Relaxed structures from a DFT study of interstitial H near the interface of HfO2 on GaN(0001)

They can include metastable forms and reference structures, such as a clean host or a free molecule. Learned potentials proposed many of the starting structures, and made any amorphous part.

A periodic cell (Ga75H5Hf36N75O73, charge -1), relaxed in r2SCAN:
264
Lattice="11.4785 0 0 -0.4415 11.47 0 0.3635 -0.1144 23.3649" pbc="T T T"
N 8.914 2.482 0.027
N 5.787 3.235 0.073
N 2.629 3.892 0.077
N 10.251 7.813 0.099
N 1.001 10.175 0.103
N 6.766 0.317 0.188
N 0.561 1.534 0.18
N 10.987 4.637 0.155
N 1.903 6.996 0.167
N 7.025 8.551 0.204
N 8.035 5.551 0.282
N 4.978 6.319 0.34
N 4.19 9.231 0.281
N 3.678 0.875 0.383
N 9.355 10.859 0.373
Ga 4.427 4.502 0.736
Ga 1.3 5.215 0.726
Ga 0.561 8.345 0.696
Ga 8.821 8.998 0.708
Ga 10.735 2.836 0.816
Ga 7.537 3.728 0.782
Ga 9.858 6.05 0.811
Ga 5.878 9.937 0.832
Ga 2.808 10.485 0.757
Ga 8.514 0.732 0.886
Ga 5.394 1.506 0.905
Ga 2.261 2.117 0.891
Ga 6.69 6.841 0.976
Ga 3.586 7.514 0.984
Ga -0.308 11.309 1
N 4.469 4.492 2.742
N 1.384 5.248 2.727
N 0.528 8.327 2.715
N 8.902 9.078 2.741
N 8.494 0.7 2.819
N 5.391 1.466 2.837
N 2.281 2.193 2.825
N 10.68 2.935 2.782
N 7.592 3.745 2.755
N 9.801 6.036 2.777
N 5.847 9.901 2.823
N 2.744 10.595 2.768
N 6.714 6.796 2.9
N 3.594 7.553 2.899
N -0.35 11.353 2.896
Ga 6.721 0.192 3.444
Ga 3.616 0.907 3.411
Ga 8.915 2.481 3.434
Ga 5.813 3.261 3.408
Ga 2.714 3.998 3.394
Ga 11.112 4.742 3.384
Ga 8.05 5.524 3.435
Ga 4.929 6.264 3.429
Ga 1.805 7.033 3.403
Ga 10.239 7.833 3.377
Ga 7.156 8.606 3.432
Ga 4.08 9.359 3.421
Ga 1.004 10.068 3.431
Ga 9.339 10.838 3.432
Ga 0.518 1.688 3.46
N 6.716 0.188 5.391
N 3.611 0.94 5.365
N 0.512 1.714 5.401
N 8.914 2.48 5.391
N 5.822 3.257 5.364
N 2.719 4.013 5.362
N 11.11 4.765 5.36
N 8.034 5.534 5.391
N 4.929 6.297 5.387
N 1.82 7.057 5.372
N 10.231 7.833 5.357
N 7.149 8.601 5.394
N 4.06 9.359 5.385
N 0.969 10.108 5.389
N 9.345 10.875 5.384
Ga 8.478 0.687 6.018
Ga 5.382 1.46 5.973
Ga 2.29 2.221 5.984
Ga 10.677 2.997 6.029
Ga 7.587 3.756 6.007
Ga 4.488 4.521 5.994
Ga 1.389 5.279 6.004
Ga 9.8 6.054 6.003
Ga 6.696 6.818 6.004
Ga 3.595 7.574 5.989
Ga 0.506 8.331 6.018
Ga 8.91 9.097 6.026
Ga 5.822 9.87 6.011
Ga 2.735 10.628 6.006
Ga 11.113 11.389 5.999
N 5.388 1.459 7.914
N 2.29 2.234 7.932
N 4.494 4.532 7.942
N 8.478 0.688 7.972
N 10.681 3.013 8
N 7.59 3.763 7.957
N 1.387 5.297 7.971
N 9.787 6.068 7.97
N 6.683 6.836 7.968
N 3.586 7.589 7.958
N 0.495 8.351 7.978
N 8.905 9.119 7.981
N 5.811 9.876 7.961
N 2.724 10.65 7.955
N 11.106 11.42 7.951
Ga 5.811 3.234 8.54
Ga 2.73 4.015 8.55
Ga 6.697 0.186 8.58
Ga 3.628 0.972 8.555
Ga 0.541 1.717 8.592
Ga 8.903 2.473 8.576
Ga 11.103 4.814 8.631
Ga 8.012 5.564 8.577
Ga 4.911 6.321 8.591
Ga 1.826 7.087 8.601
Ga 10.206 7.848 8.642
Ga 7.138 8.624 8.623
Ga 4.045 9.373 8.587
Ga 0.949 10.152 8.568
Ga 9.366 10.891 8.634
N 6.703 0.186 10.521
N 3.651 1 10.486
N 8.898 2.47 10.543
N 5.814 3.222 10.469
N 2.751 4.021 10.486
N 7.984 5.571 10.525
N 4.024 9.395 10.54
N 0.938 10.183 10.502
N 0.566 1.744 10.56
N 11.104 4.838 10.634
N 4.878 6.333 10.561
N 1.795 7.1 10.579
N 10.189 7.863 10.598
N 7.126 8.652 10.572
N 9.386 10.907 10.594
Ga 7.551 3.77 11.034
Ga 8.455 0.652 11.135
Ga 2.359 2.253 11.143
Ga 10.68 3.012 11.062
Ga 4.518 4.502 11.106
Ga 1.456 5.27 11.137
Ga 6.67 6.875 11.137
Ga 0.469 8.433 11.117
Ga 2.709 10.701 11.091
Ga 5.408 1.462 11.198
Ga 3.557 7.636 11.188
Ga 5.776 9.912 11.217
Ga 11.579 -0.033 11.257
Ga 9.71 6.102 11.282
Ga 8.881 9.138 11.342
O 10.601 2.824 12.911
O 7.497 3.701 12.901
O 4.753 4.172 12.924
H 8.842 9.231 12.893
O 2.465 11.066 12.857
O 8.339 0.625 13.034
O 5.425 1.194 13.013
O 2.45 2.43 13.033
O 1.989 5.286 12.955
O 6.421 6.909 12.975
O 0.604 8.642 12.983
O 0.295 0.114 13.122
O 9.288 6.243 13.053
O 3.354 7.89 13.061
O 5.638 9.908 13.065
Hf 8.795 2.49 13.866
Hf 1.507 7.077 13.925
Hf 0.656 1.96 14.014
Hf 6.375 5.094 14.053
Hf 5.118 8.061 14.146
Hf 3.894 0.822 14.198
Hf 3.291 4.356 14.318
Hf 1.182 10.231 14.333
O 4.644 6.028 14.535
Hf 6.773 11.164 14.502
O 11.411 6.069 14.764
O 9.027 4.113 15.031
Hf 9.374 6.198 14.992
O 6.698 9.135 15.037
O 1.858 0.817 15.135
O 3.065 10.454 15.134
O 1.403 3.451 15.277
O 7.657 1.749 15.386
O 10.398 1.828 15.352
O 3.922 2.568 15.394
O 2.398 5.923 15.445
O 7.381 6.277 15.499
O 1.374 8.366 15.464
O 5.547 0.354 15.572
O 5.979 4.102 15.732
O 11.206 10.194 15.742
O 8.359 10.839 15.929
O 4.334 8.351 16.011
O 9.559 8.009 16.208
Hf 0.679 5.053 16.436
Hf 10.599 0.178 16.686
Hf 5.962 2.233 16.657
Hf 7.68 8.995 16.735
Hf 9.368 3.151 16.875
O 9.953 5.348 16.872
Hf 4.038 10.358 16.916
Hf 2.436 2.273 17.004
Hf 3.044 7.16 17.013
Hf 11.288 8.565 17.067
O 4.616 5.835 17.308
Hf 6.608 5.457 17.366
O 5.989 10.047 17.435
O 3.541 0.624 17.528
O 0.734 1.224 17.462
O 7.538 3.476 17.496
O 2.348 4.396 17.502
O 0.836 6.789 17.478
O 11.303 3.68 17.713
O 2.497 9.116 17.662
O 6.898 7.485 17.835
O 9.73 1.45 18.032
O 4.393 2.916 17.988
O 10.557 10.16 18.186
O 6.162 1.075 18.339
O 8.067 9.673 18.736
Hf 3.776 4.774 18.941
Hf 10.116 5.515 18.926
O 8.228 5.734 18.874
O 3.183 6.936 19.052
O 10.254 7.544 19.079
Hf 11.509 2.196 19.198
O 2.167 2.355 19.216
O 5.868 4.836 19.218
O 4.225 10.551 19.23
Hf 6.283 10.761 19.337
Hf 4.216 1.325 19.456
O 9.959 3.568 19.705
Hf 7.779 7.636 19.726
Hf 2.764 9.131 19.662
Hf 9.581 10.411 20.002
O 1.708 10.691 20.032
O 11.186 0.61 20.443
O 2.215 4.869 20.393
O 1.194 7.996 20.432
O 6.204 8.876 20.409
O 8.367 0.101 20.601
O 4.368 3.311 20.595
O 5.805 0.831 20.837
O 8.952 8.669 20.989
Hf 6.061 4.594 21.133
O 9.994 5.774 21.064
O 0.367 3.025 21.191
O 6.988 6.449 21.219
O 2.936 1.206 21.331
O 7.808 3.403 21.274
O 4.465 5.953 21.284
Hf 2.448 6.649 21.318
Hf 10.846 7.733 21.256
O 3.637 8.37 21.297
O 11.018 9.802 21.346
Hf 2.395 3.143 21.437
Hf 0.854 11.353 21.619
Hf 10.025 3.856 21.7
Hf 7.391 1.423 21.768
H 0.635 6.325 21.857
Hf 5.454 7.763 21.96
H 4.027 0.838 22.726
H 8.27 5.689 22.661
H 9.788 10.759 22.724

A periodic cell (Ga75H5Hf36N75O73, charge +1), relaxed in r2SCAN:
264
Lattice="11.4785 0 0 -0.4415 11.47 0 0.3635 -0.1144 23.3649" pbc="T T T"
N 6.732 0.485 0.053
N 0.636 1.782 0.126
N 8.95 2.722 0.07
N 5.774 3.493 0.095
N 10.284 7.941 0.062
N 1.014 10.342 0.075
N 2.602 4.088 0.197
N 4.888 6.478 0.175
N 1.892 7.127 0.25
N 7.036 8.701 0.187
N 4.185 9.427 0.188
N 3.676 1.08 0.313
N 11.08 4.893 0.33
N 8.033 5.711 0.272
N 9.366 11.039 0.261
Ga 0.569 8.516 0.707
Ga 8.859 9.17 0.676
Ga 2.823 10.687 0.737
Ga 8.497 0.941 0.754
Ga 5.41 1.72 0.837
Ga 10.731 3.008 0.79
Ga 7.54 3.878 0.805
Ga 4.401 4.668 0.787
Ga 5.866 10.14 0.828
Ga 0.146 0.064 0.908
Ga 2.298 2.311 0.946
Ga 9.813 6.247 0.87
Ga 1.403 5.388 0.981
Ga 6.658 6.937 0.961
Ga 3.597 7.728 0.959
N 8.492 0.842 2.717
N 0.532 8.474 2.712
N 8.912 9.215 2.688
N 2.755 10.744 2.732
N 0.093 0.044 2.815
N 5.401 1.611 2.774
N 10.7 3.096 2.76
N 7.594 3.889 2.762
N 4.471 4.653 2.768
N 9.794 6.18 2.8
N 5.851 10.045 2.78
N 2.3 2.333 2.861
N 1.398 5.403 2.884
N 6.691 6.93 2.858
N 3.609 7.707 2.869
Ga 6.738 0.344 3.409
Ga 3.64 1.042 3.412
Ga 8.928 2.607 3.402
Ga 5.819 3.395 3.409
Ga 11.099 4.878 3.448
Ga 10.244 7.981 3.394
Ga 7.164 8.744 3.405
Ga 4.085 9.507 3.42
Ga 0.997 10.23 3.403
Ga 9.341 10.991 3.376
Ga 0.52 1.83 3.457
Ga 2.738 4.124 3.468
Ga 8.037 5.659 3.451
Ga 4.919 6.413 3.463
Ga 1.824 7.211 3.453
N 9.349 10.98 5.337
N 6.726 0.291 5.352
N 3.626 1.038 5.357
N 0.513 1.816 5.393
N 8.924 2.578 5.362
N 5.828 3.355 5.356
N 2.73 4.112 5.406
N 11.105 4.869 5.397
N 8.031 5.644 5.393
N 4.934 6.408 5.399
N 1.833 7.175 5.399
N 10.233 7.941 5.357
N 7.155 8.703 5.361
N 4.07 9.464 5.369
N 0.969 10.22 5.361
Ga 11.551 0.02 5.992
Ga 8.486 0.785 6.002
Ga 5.397 1.555 5.972
Ga 2.293 2.309 5.991
Ga 10.676 3.089 6.045
Ga 7.598 3.849 6
Ga 4.505 4.621 6.01
Ga 1.394 5.385 6.027
Ga 9.796 6.16 6.026
Ga 6.703 6.927 6.022
Ga 3.606 7.685 6.017
Ga 0.507 8.443 6.025
Ga 8.91 9.207 6.021
Ga 5.834 9.974 6.001
Ga 2.738 10.724 5.998
N 11.546 0.012 7.946
N 5.402 1.518 7.908
N 2.291 2.29 7.931
N 7.604 3.823 7.947
N 4.509 4.6 7.945
N 5.821 9.938 7.949
N 2.728 10.7 7.941
N 8.483 0.75 7.955
N 10.684 3.072 8.013
N 1.392 5.359 7.988
N 9.788 6.132 7.984
N 6.693 6.906 7.978
N 3.595 7.655 7.973
N 0.494 8.411 7.979
N 8.903 9.187 7.979
Ga 3.635 1.022 8.53
Ga 5.825 3.298 8.531
Ga 2.745 4.07 8.543
Ga 6.71 0.239 8.584
Ga 0.544 1.774 8.602
Ga 8.905 2.524 8.587
Ga 11.104 4.872 8.646
Ga 8.014 5.618 8.589
Ga 4.922 6.382 8.604
Ga 1.831 7.148 8.608
Ga 7.14 8.69 8.648
Ga 4.062 9.436 8.596
Ga 0.95 10.208 8.559
Ga 9.363 10.955 8.64
Ga 10.202 7.911 8.651
N 3.655 1.008 10.45
N 6.712 0.202 10.53
N 5.826 3.262 10.452
N 2.779 4.035 10.476
N 7.984 5.587 10.535
N 0.94 10.194 10.49
N 0.572 1.765 10.582
N 8.901 2.48 10.558
N 4.889 6.362 10.568
N 1.804 7.117 10.589
N 10.186 7.885 10.611
N 7.123 8.682 10.604
N 4.042 9.419 10.551
N 9.381 10.938 10.607
N 11.108 4.86 10.659
Ga 5.409 1.499 11.137
Ga 2.386 2.265 11.116
Ga 10.676 3.032 11.08
Ga 7.558 3.782 11.053
Ga 4.539 4.532 11.117
Ga 1.479 5.273 11.12
Ga 0.472 8.444 11.113
Ga 2.713 10.717 11.057
Ga 11.584 -0.032 11.242
Ga 8.446 0.667 11.183
Ga 6.678 6.892 11.154
Ga 3.57 7.659 11.186
Ga 9.701 6.122 11.299
Ga 5.777 9.946 11.283
Ga 8.884 9.164 11.358
O 2.493 10.99 12.842
O 5.386 1.263 12.934
O 10.586 2.775 12.934
O 7.51 3.624 12.917
O 4.828 4.192 12.938
O 2.086 5.22 12.926
H 8.865 9.253 12.91
O 2.524 2.334 13.006
O 6.408 6.84 12.996
O 0.622 8.584 12.987
O 0.331 0.015 13.12
O 8.299 0.571 13.119
O 9.21 6.208 13.066
O 3.381 7.829 13.074
O 5.634 9.905 13.145
Hf 0.693 1.865 13.934
Hf 8.812 2.426 13.912
Hf 1.52 6.981 13.867
Hf 3.96 0.753 14.113
Hf 6.459 5.049 14.096
Hf 5.123 7.974 14.174
Hf 3.359 4.287 14.318
Hf 1.239 10.13 14.314
O 11.414 5.913 14.634
O 4.709 5.979 14.623
Hf 6.906 10.991 14.65
O 6.831 8.922 14.946
Hf 9.409 6.144 14.999
O 1.477 3.342 15.12
O 8.877 4.065 15.063
O 3.104 10.364 15.117
O 1.9 0.769 15.156
O 10.47 1.778 15.35
O 4.026 2.451 15.404
O 2.399 5.836 15.393
O 5.586 0.32 15.525
O 1.445 8.216 15.453
O 7.769 1.672 15.583
O 7.414 6.307 15.628
O 6.006 4.038 15.786
O -0.11 10.13 15.802
O 8.574 10.629 15.879
O 4.288 8.278 16.108
O 9.701 7.878 16.231
Hf 0.668 4.842 16.263
Hf 7.803 8.682 16.646
Hf 10.694 0.119 16.654
Hf 6.001 2.147 16.693
O 9.956 5.218 16.809
Hf 4.2 10.282 16.807
Hf 2.533 2.065 16.882
Hf 9.292 3.061 16.929
Hf 2.963 7.011 16.986
O 6.262 10.105 17.072
Hf 0.031 8.523 17.151
O 2.407 4.151 17.25
O 4.55 5.721 17.318
Hf 6.568 5.393 17.434
O 0.749 6.489 17.426
O 0.879 1.2 17.631
O 7.468 3.395 17.622
O 11.311 3.559 17.584
O 3.534 0.359 17.654
O 2.065 8.798 17.85
O 6.781 7.442 17.947
O 9.782 1.358 18.017
O 4.262 2.644 18.164
O 10.659 10.144 18.173
O 6.124 0.849 18.352
O 8.219 9.45 18.631
Hf 3.651 4.564 18.835
Hf 10.347 5.568 18.761
O 8.386 5.784 18.763
O 4.454 9.725 18.802
O 2.971 6.573 19.085
O 10.625 7.553 19.096
Hf 6.408 10.463 19.097
Hf 11.502 2.281 19.202
O 5.741 4.709 19.248
O 1.857 3.251 19.53
O 9.891 3.641 19.498
Hf 4.308 0.93 19.591
Hf 2.887 8.776 19.687
Hf 7.844 7.504 19.753
Hf 9.671 10.399 19.905
O 11.401 0.546 20.32
O 2.443 10.633 20.299
O 8.362 0.067 20.377
O 6.466 8.884 20.453
O 5.267 11.364 20.707
O 5.413 2.349 20.769
O 1.458 7.878 20.944
O 9.095 8.632 20.931
O 3.811 4.629 21.008
O 9.982 5.818 21.042
O 2.799 1.477 21.112
O 4.068 7.849 21.092
O 11.224 9.767 21.127
O 7.777 3.244 21.163
Hf 5.973 4.285 21.156
O 6.82 6.373 21.188
Hf 10.918 7.727 21.234
O 11.427 2.911 21.324
O 1.204 5.226 21.339
Hf 7.045 1.198 21.416
Hf 9.682 3.853 21.494
Hf 1.047 11.306 21.5
Hf 1.94 3.302 21.587
Hf 2.721 6.4 21.614
Hf 5.788 8.029 22.091
H 8.274 5.837 22.648
H 9.795 10.955 22.61
H 3.982 1.077 22.663
H 0.206 4.978 22.709

A periodic cell (Ga75H5Hf36N75O73, charge -1), relaxed in r2SCAN:
264
Lattice="11.4785 0 0 -0.4415 11.47 0 0.3635 -0.1144 23.3649" pbc="T T T"
N 6.711 0.425 0.092
N 8.953 2.603 0.093
N 5.768 3.369 0.105
N 2.557 3.963 0.138
N 1.867 7.044 0.148
N 10.237 7.888 0.098
N 0.999 10.248 0.11
N 0.555 1.579 0.184
N 10.976 4.719 0.165
N 4.911 6.389 0.156
N 6.99 8.642 0.204
N 4.166 9.352 0.24
N 8.011 5.637 0.275
N 9.32 10.929 0.332
N 3.669 0.969 0.41
Ga 4.368 4.58 0.718
Ga 0.552 8.411 0.696
Ga 8.811 9.075 0.708
Ga 8.477 0.848 0.782
Ga 10.737 2.914 0.825
Ga 7.539 3.791 0.78
Ga 1.263 5.287 0.781
Ga 9.841 6.12 0.812
Ga 5.844 10.08 0.847
Ga 2.795 10.587 0.784
Ga 5.392 1.626 0.894
Ga 2.231 2.191 0.905
Ga 6.635 6.87 0.946
Ga 3.555 7.597 0.897
Ga -0.344 11.378 0.986
N 4.442 4.575 2.731
N 0.512 8.393 2.713
N 8.879 9.138 2.727
N 8.467 0.764 2.757
N 5.379 1.54 2.828
N 2.263 2.254 2.845
N 10.677 3.002 2.8
N 7.575 3.817 2.761
N 1.358 5.322 2.761
N 9.778 6.104 2.781
N 3.582 7.623 2.835
N 5.827 9.978 2.81
N 2.725 10.664 2.779
N 6.671 6.859 2.859
N -0.377 11.412 2.888
Ga 6.714 0.273 3.438
Ga 3.606 0.978 3.415
Ga 8.901 2.537 3.412
Ga 5.795 3.34 3.4
Ga 2.692 4.062 3.401
Ga 11.086 4.805 3.406
Ga 8.024 5.591 3.429
Ga 4.892 6.336 3.43
Ga 1.798 7.106 3.4
Ga 10.222 7.897 3.38
Ga 7.133 8.667 3.417
Ga 4.059 9.417 3.412
Ga 0.977 10.135 3.432
Ga 9.305 10.911 3.413
Ga 0.5 1.745 3.47
N 6.704 0.24 5.384
N 3.601 0.99 5.371
N 0.494 1.759 5.413
N 8.899 2.527 5.381
N 5.805 3.312 5.36
N 2.703 4.065 5.368
N 11.09 4.818 5.38
N 8.014 5.593 5.388
N 4.912 6.355 5.384
N 1.811 7.112 5.372
N 10.214 7.887 5.361
N 7.132 8.65 5.38
N 4.047 9.406 5.375
N 0.95 10.158 5.391
N 9.323 10.927 5.374
Ga 8.464 0.739 6.023
Ga 5.372 1.513 5.976
Ga 2.273 2.27 5.987
Ga 10.658 3.044 6.039
Ga 7.576 3.806 6.001
Ga 4.473 4.574 5.994
Ga 1.374 5.332 6.013
Ga 9.78 6.106 6.015
Ga 6.68 6.871 6.014
Ga 3.581 7.628 6.003
Ga 0.491 8.38 6.024
Ga 8.892 9.151 6.031
Ga 5.809 9.921 6.01
Ga 2.72 10.674 6.003
Ga 11.09 11.435 6.007
N 5.383 1.495 7.919
N 2.273 2.271 7.933
N 4.485 4.573 7.939
N 11.53 -0.016 7.964
N 8.466 0.724 7.979
N 10.667 3.047 8.017
N 7.586 3.799 7.955
N 1.376 5.333 7.984
N 9.775 6.103 7.984
N 6.676 6.876 7.979
N 3.576 7.627 7.969
N 0.481 8.382 7.986
N 8.892 9.158 7.994
N 5.802 9.913 7.961
N 2.712 10.676 7.952
Ga 3.613 1.002 8.539
Ga 5.806 3.278 8.537
Ga 6.691 0.217 8.597
Ga 0.528 1.751 8.608
Ga 8.889 2.503 8.599
Ga 2.725 4.048 8.554
Ga 8.001 5.594 8.594
Ga 4.903 6.356 8.6
Ga 1.816 7.121 8.616
Ga 7.124 8.665 8.646
Ga 4.042 9.41 8.603
Ga 0.935 10.182 8.574
Ga 11.091 4.846 8.651
Ga 10.192 7.881 8.659
Ga 9.349 10.93 8.66
N 6.697 0.204 10.544
N 3.634 1.01 10.459
N 5.813 3.262 10.46
N 2.762 4.036 10.49
N 7.977 5.585 10.545
N 0.927 10.196 10.509
N 0.559 1.763 10.583
N 8.888 2.479 10.57
N 4.876 6.359 10.566
N 1.793 7.117 10.598
N 10.18 7.877 10.62
N 7.112 8.684 10.6
N 4.027 9.419 10.557
N 9.37 10.936 10.627
N 11.1 4.855 10.665
Ga 5.387 1.499 11.149
Ga 2.364 2.267 11.142
Ga 10.668 3.026 11.093
Ga 7.545 3.781 11.071
Ga 4.524 4.532 11.13
Ga 1.466 5.277 11.147
Ga 6.666 6.896 11.147
Ga 0.463 8.447 11.136
Ga 2.702 10.72 11.085
Ga 8.433 0.669 11.206
Ga 3.562 7.658 11.2
Ga 11.575 -0.022 11.278
Ga 9.696 6.117 11.321
Ga 5.766 9.946 11.289
Ga 8.874 9.158 11.365
O 5.342 1.316 12.944
O 10.588 2.795 12.943
O 7.515 3.667 12.938
O 4.816 4.239 12.948
O 2.07 5.263 12.949
H 8.859 9.238 12.914
O 2.487 11.044 12.859
O 2.496 2.397 13.031
O 6.427 6.906 12.985
O 0.621 8.624 13.006
O 0.32 0.079 13.146
O 8.29 0.61 13.133
O 9.242 6.219 13.094
O 3.392 7.868 13.077
O 5.629 9.933 13.146
Hf 8.815 2.468 13.938
Hf 1.534 7.038 13.899
Hf 0.689 1.934 14.014
Hf 6.463 5.117 14.095
Hf 3.918 0.846 14.156
Hf 5.154 8.056 14.171
Hf 3.36 4.351 14.349
Hf 1.242 10.196 14.35
O 4.721 6.049 14.612
O 11.443 5.991 14.7
Hf 6.91 11.076 14.709
Hf 9.435 6.19 15.04
O 6.862 8.992 14.962
O 8.958 4.103 15.084
O 3.109 10.455 15.135
O 1.886 0.806 15.16
O 1.469 3.423 15.211
O 10.47 1.827 15.385
O 3.975 2.557 15.444
O 2.429 5.895 15.432
O 5.573 0.433 15.524
O 1.506 8.29 15.46
O 7.791 1.712 15.584
O 7.438 6.335 15.597
O 6.034 4.103 15.768
O -0.107 10.155 15.846
O 8.595 10.704 15.875
O 4.347 8.402 16.088
O 9.716 7.948 16.248
Hf 0.696 4.955 16.367
Hf 10.726 0.164 16.702
Hf 5.978 2.248 16.725
Hf 7.845 8.81 16.666
Hf 4.224 10.411 16.816
Hf 9.336 3.109 16.939
O 9.992 5.281 16.87
Hf 2.536 2.208 17.043
Hf 3.004 7.173 16.97
O 6.293 10.243 17.062
Hf 0.034 8.585 17.229
O 4.582 5.823 17.292
O 2.379 4.295 17.412
Hf 6.598 5.466 17.435
O 0.827 6.64 17.467
O 3.599 0.527 17.647
O 0.842 1.211 17.551
O 7.512 3.47 17.609
O 11.345 3.616 17.662
O 2.118 8.981 17.816
O 6.851 7.521 17.91
O 9.807 1.412 18.064
O 4.439 2.88 18.093
O 10.654 10.197 18.247
O 6.127 0.954 18.358
O 8.195 9.577 18.67
O 8.349 5.797 18.818
O 4.497 9.866 18.788
Hf 3.699 4.788 18.884
Hf 10.294 5.56 18.89
O 3.171 6.856 19.04
O 10.486 7.584 19.104
Hf 6.398 10.615 19.147
Hf 11.569 2.255 19.216
O 2.267 2.466 19.308
O 5.797 4.897 19.263
Hf 4.272 1.2 19.599
O 10.011 3.634 19.66
Hf 7.857 7.599 19.747
Hf 2.935 8.996 19.676
Hf 9.633 10.473 19.987
O 1.752 4.955 20.182
O 2.355 10.802 20.295
O 8.343 0.169 20.448
O 11.361 0.612 20.399
O 6.397 8.937 20.447
O 1.338 8.066 20.606
O 5.687 0.071 20.726
O 5.506 2.522 20.693
O 9.96 5.847 21.043
O 9.04 8.711 20.976
O 3.972 4.729 21.085
Hf 6.11 4.441 21.157
O 6.854 6.477 21.192
O 3.904 7.953 21.203
O 0.295 3.015 21.261
O 7.897 3.397 21.291
Hf 2.404 6.519 21.31
Hf 10.906 7.787 21.266
O 11.151 9.865 21.272
O 2.978 1.49 21.431
Hf 2.267 3.344 21.442
Hf 7.048 1.348 21.497
Hf 1.449 -0.069 21.623
Hf 9.954 3.901 21.681
H 0.608 6.345 21.871
Hf 5.713 8.029 22.07
H 8.271 5.758 22.648
H 9.801 10.819 22.687
H 3.988 0.955 22.756
